DFT results

| Crystal | Space group | Case | Method | Result |
|---|---|---|---|---|
| Au3Ag2 intermetallic | C2/m, No. 12 | biaxial ε∥ = -2.4%, (001) plane | DFT (r2SCAN) | longest distance from Ag to its first shell of neighbours 2.976 Å; strain normal to the (001) plane 3.831 % |
| Sr2Ag2AsPO8 | Amm2 | - | DFT (r2SCAN) | longest distance from Ag to its first shell of neighbours 2.555 Å |